Calculated properties

[rVV10] zirconium tin selenide (ZrSn3Se8) (P-3m1, No. 164), (0001) plane strained biaxially by +0.75%: energy relative to the unstrained cell = 0.967 meV/atom, mean in-plane stress, positive in tension = 0.764 GPa
[DFT (PBEsol)] lead cadmium tin sulfide (Pb3CdSn2S6) (Cmmm, No. 65), (100) plane strained biaxially by -0.75%: energy relative to the unstrained cell = 1.491 meV/atom, mean in-plane stress, positive in tension = -1.247 GPa
[PET-OMat-S (machine-learned potential)] ordered Sc0.5In0.5N (R-3m, No. 166), (0001) plane strained biaxially by +1.2%: energy relative to the unstrained cell = 4.332 meV/atom, mean in-plane stress, positive in tension = 4.684 GPa
[PBE+D3(BJ)] zirconium platinum sulfide (ZrPtS4) (P2/m, No. 10), +2.4% [010] uniaxial strain, lateral dimensions fixed: energy relative to the unstrained cell = 5.535 meV/atom, uniaxial stress, positive in tension = 3.811 GPa
[MACE-MPA-0+D3(BJ) (machine-learned potential)] FeSi-type GeRu, (001) plane strained biaxially by +0.75%: energy relative to the unstrained cell = 1.364 meV/atom, mean in-plane stress, positive in tension = 2.025 GPa
[HSE03] FeOCl (iron oxychloride) (P2/c, No. 13), under uniaxial strain of -1% in the [100] direction (remark: doubtful: it includes the strain energy of another functional's geometry): energy relative to the unstrained cell = -3.095 meV/atom
[GFN1-xTB (tight binding)] ordered W0.5Mo0.5S2 (P-6m2, No. 187), (0001) plane strained biaxially by +1.5% (remark: doubtful: it relaxed to a cell whose proportions differ from the given one's by over 8%): energy relative to the unstrained cell = 5.070 meV/atom, mean in-plane stress, positive in tension = 3.047 GPa
[MACE-MPA-0+D3(BJ) (machine-learned potential)] gold copper indium oxide (AuCuIn2O4) (C2/m, No. 12), under uniaxial strain of -2.4% in the [100] direction: energy relative to the unstrained cell = 4.078 meV/atom, uniaxial stress, positive in tension = -3.490 GPa